Y3Au2In in P4/mmm, no. 123 by optB86b-vdW → computed band gap E_g 0.00 eV
Pb2Si3C4Ge in I-4m2, no. 119, on the lattice of Sn2Si3C4Ge by DFT-r2SCAN → electronic density of states near the Fermi level (within about 0.2 eV) 0.077 states/eV per atom
WMnNiAl in F-43m, no. 216, +4.5% shear strain between [001] and [110] by DFT-r2SCAN → electronic density of states near the Fermi level (within about 0.2 eV) 1.066 states/eV per atom, ⟨v_F⟩ 2.652 10⁵ m/s, energy relative to the unstrained structure 10.43 meV atom⁻¹, shear stress τ 5.885 GPa
Ta6NiPt3 in Amm2, +1.5% biaxial strain in the (100) plane, other dimensions held by DFT-PBEsol → electronic density of states near the Fermi level (within about 0.2 eV) 0.801 states/eV per atom, energy relative to the unstrained structure 11.97 meV atom⁻¹, mean in-plane stress (negative in compression) 7.452 GPa